First-principles data

Formula, Space group, Method, Result
Na3Cd2RuO6, C2/m, HSE06, calculated band gap 2.52 eV
trigonal RhPt₂Ga₂, P-3m1, r2SCAN, "CIE 1976 lightness 79; CIELAB a* (+ red, − green) 0.00; color parameter b* 4; C* 4"